1. reduced-density amorphous InGaZnO4 (ρ = 5.24 g cm⁻³), In atom (bonded to 4 O; 3.42 Å from the defect) at interstitial H (charge -1; as H on metal; nearest metals In at 1.8 Å, Zn at 2.0 Å, Zn at 2.4 Å, Zn at 2.5 Å and In at 3.2 Å): LAK on r2SCAN geometries (remark: such values missed their lab check, which had only other elements; a learned potential made the glass; usually not the lowest form at this charge) ¹¹⁵In quadrupole coupling C_Q (eQV_zz/h) 285 MHz
2. cyclic C(CH(CH3)2)CH2CH2CH(CH3)CH2CH2 adsorbed on Ru(0001): rev-vdW-DF2 (remark: this method missed its lab check; some starts fell apart, so it may be short-lived) formation energy referenced to gas-phase CH4 and H2 5.92 eV
3. the reaction O2* → 2 O* on Rh(111) precovered with 6.0 Cl per nm², 1.01 nm² cell: optB88-vdW//rev-vdW-DF2 (remark: not checked against measurements) ΔE_rxn (species adsorbed separately) -2.05 eV
4. BN [F-43m], interstitial H next to interstitial H, charge 0, atom: N with 1 H at 0.99 Å and 3 B at 1.54 Å, 1.0 Å from the defect: r2SCAN ΔSCF (remark: such values missed their lab check) binding-energy shift of the N 1s photoemission peak from its position in the defect-free material 0.38 eV, initial-state contribution to the N 1s core-level shift relative to the perfect crystal 0.28 eV, final-state term of the N 1s CLS (referenced to the defect-free bulk) 0.10 eV
5. amorphous Al2O3 surface bearing 7.2 OH groups per nm², reaction O-[C3H7Cl2Si]* + MoCl5 → O-MoCl4* + [C3H7Cl2Si]Cl at a full inhibitor layer of trichloro(propyl)silane (bound by Si(nPr)Cl3 + H* → SiC3H7Cl2* + HCl; 2.7 per nm²), 1.11 nm² supercell, gas pressure 10 Pa: transition-state theory on HSE06-D3(BJ)//r2SCAN+rVV10 (remark: not checked against measurements; one patch of a glass that a learned potential made; the slab has a lower form; with estimated vibrations) log10 k_fwd (k_fwd in s⁻¹, adsorbed reactant) at 400 °C -1.4
6. wet-etch step in which HF in water breaks the B-N bond of the SiBN cluster model B(OH)2-NHSiH3, 1 M etchant, 3 more waters treated explicitly, associative channel: DLPNO-CCSD(T)/CBS//B3LYP-D4 plus ωB97M-V/SMD solvation (remark: this method missed its lab check; the change with temperature is unreliable) log10(k_Eyring/s⁻¹) per bond at 80 °C with 1 mol/L etchant -0.7
7. the reaction Al(CH3)ClI* → AlClI* + CH3* on Al/Sc-terminated Al3Sc(111): RPBE//rev-vdW-DF2 (remark: this method puts whole depositions too far uphill) ΔE_rxn (species adsorbed separately) 0.43 eV
8. the gas-phase protolysis Rh(Me-amd)(CO)2 + HI → RhI(CO)2 + HMe-amd, HMe-amd: N,N'-dimethylacetamidine, Me-amd: N,N'-dimethylacetamidinate: collision-limit rate theory on ωB97M-V//ωB97X-D3(BJ) (remark: this method missed its lab check on rates; no saddle was found, and the real rate may be far lower; the pair may be trapped as a complex) log10 of the upper-bound bimolecular rate constant in cm³/(molecule·s) at 100 °C (high-pressure limit) -9.9, log10 of the upper-bound bimolecular rate constant in cm³/(molecule·s) at 200 °C (high-pressure limit) -9.7, log10 of the upper-bound bimolecular rate constant in cm³/(molecule·s) at 300 °C (high-pressure limit) -9.6, log10 of the upper-bound bimolecular rate constant in cm³/(molecule·s) at 400 °C (high-pressure limit) -9.5
9. a-SiO2 with a low mass density, reaction Si-O + HF → Si-F + H-O of one molecule with one Si-O bond, representative scissile bond of 1.62 Å, attacked Si center 4-fold coordinated by O, departing O 2-fold by Si with a bond angle of 125°: rev-vdW-DF2 on r2SCAN+rVV10 geometries (remark: the same calculation in r2SCAN+rVV10 missed its lab check on reaction energies; the glass is a bond-switching model; the attacked bond doesn't fully break) reaction energy ΔE referenced to the isolated molecule and the bare glass, negative if favorable 0.64 eV
10. H⁻ production by DEA to gas-phase CHFBr2 with CFBr2 as the neutral fragment: r2SCAN-D4//ωB97X-D3(BJ) (remark: not checked against measurements) thermodynamic threshold (T = 0 K) 3.18 eV
11. Al3Ti [I4/mmm], (100) surface, axes: 3.8 × 3.8 × 8.6 Å: optB88-vdW//rev-vdW-DF2 (remark: not checked against measurements) surface energy 1.84 J m⁻²
12. RuSi [Pm-3m], tensile axis ∥ [110], all other σij = 0: r²SCAN (remark: past the first instability in r2SCAN) lowest phonon frequency at 7.5% tensile strain (small-supercell wavevectors, translational modes excluded, negative if imaginary) -2.38 THz, lowest phonon frequency at 12.5% tensile strain (small-supercell wavevectors, translational modes excluded, negative if imaginary) -5.56 THz, lowest phonon frequency at 20% tensile strain (small-supercell wavevectors, translational modes excluded, negative if imaginary) -7.29 THz